Simulation summary

He migration by the interstitial mechanism in NbAl3 (I4/mmm) (at the highest saddle for diffusion within the (001) plane, He next to 3 Al and 1 Nb) was studied in DFT-r2SCAN, where its shortest He-Al interatomic distance equals 1.91 Å, its shortest He-Nb interatomic distance equals 1.99 Å, its separation of the helium atom from the closest ideal He-neighboring aluminum lattice site equals 1.56 Å and its helium hopping distance equals 2.31 Å.